DFT results

PBEsol gives Zn3Hg2STe4 in R3m, #160 a calculated E_gap of 0.00 eV.